Na$_2$LiPSe$_4$ (space group I$\bar{4}$, tetragonal) was studied in CAM-B3LYP, where its computed minimum direct band gap equals 5.321 eV.

Hf$_2$S$_3$Te (space group Pm, monoclinic) was studied in HSEsol, where its computed minimum direct band gap equals 0.651 eV.

gittinsite (CaZrSi$_2$O$_7$) was studied in DD-RSH-CAM, where its computed minimum direct band gap equals 8.805 eV.

Al$_4$P$_3$As (space group P$\bar{4}$m2, tetragonal) (-1.6% [100] uniaxial strain) was studied in MN12-SX, where its computed minimum direct band gap equals 2.179 eV.

Lu$_2$OSeF$_2$ (space group R$\bar{3}$m, rhombohedral) (+2% biaxial (11$\bar{2}$0) strain at constant perpendicular cell length) was studied in r2SCAN, where its computed minimum direct band gap equals 3.028 eV.

Within HSE06, silver zinc lead sulfide (Ag$_2$ZnPbS$_4$) (space group I$\bar{4}$, tetragonal) is found to have a computed minimum direct band gap of 0.805 eV and a hole effective mass (harmonic mean over directions) of 0.315 m_0.

Within PBEsol, emplectite (CuBiS$_2$) (-2.4% strain along the [001] axis, no transverse cell relaxation) is found to have a computed minimum direct band gap of 0.608 eV. When unstrained CuBiS2 (Pnma) is measured, the band gap is 1.65 eV (approximate value).

Within TPSS, RbAuC2 (space group P4/mmm) (-4.5% uniaxial strain along [001]) is found to have a computed minimum direct band gap of 1.854 eV.

CaP4 (space group P21/c) was studied in SCAN0, where its computed minimum direct band gap equals 2.576 eV.

Within revTPSS, CsRbMg$_3$SiAs$_4$ (space group P2, monoclinic) (under +1.5% shear between [010] and [100]) is found to have a computed minimum direct band gap of 1.374 eV.

Be$_2$Si$_2$PSb$_3$ (space group C2, monoclinic) was studied in HSE06, where its computed minimum direct band gap equals 1.269 eV and its hole effective mass (harmonic mean over directions) equals 0.222 m_0.

Within DD-RSH-CAM+SOC, AsScSeTe$_2$ (space group R$\bar{3}$m, rhombohedral) is found to have a computed minimum direct band gap of 0.284 eV.